Simulation summary

Experiment gives MnS (F-43m) a formation enthalpy of -47.6 kcal/mol (β, sphalerite, 298 K). hybrid DFT (HSE06) gives beta-manganous sulfide (space group F-43m, #216) an E_f of -1.21 eV per atom.